formula  space group  case  theory  remark  result
GaSeBr7  Pc, monoclinic  -  PBEsol0  -  computed direct gap E_g,dir 3.864 eV
ScAgSe2  P-3m1, trigonal  (10-10) biaxial strain, ε = +2.25%  PBEsol  doubtful: the gap is so narrow that the bands may be inverted  electron effective mass 0.38 m_e
B2 MnPd  Pm-3m, cubic  (001) biaxial strain, ε = +2.4%  WC  not the ground state  m_L (most magnetic element) 0.014 μB; average of the two in-plane principal stresses (tension taken as positive) 1.117 GPa
Co3Ni  R-3m  -  MACE-MPA-0 (machine-learned potential)  -  average volume per atom 10.9 Å3/atom